crystal	case	method	remark	stable charge state at the VBM of Si0.75Ge0.25 [e]	stable charge state for the Fermi level at the Si0.75Ge0.25 conduction band minimum [e]
C on Si's site with added H near the interface of pseudomorphic Si0.75Ge0.25 on Si(001)	Si0.75Ge0.25 side of interface 1, d = 3.4 Å	HISS	one site in one model; shallow levels aren't counted	1	-1